| Formula | Symmetry | Functional | Remark | ΔE$_{mix}$ vs. P-1 Bi$_4$O$_7$ and P-1 Sb$_4$O$_7$ [meV/atom] |
|---|---|---|---|---|
| BiSb$_7$O$_{14}$ | P1, triclinic | PBEsol | doubtful: the cell and its end members may not have kept one structure | -26.56 |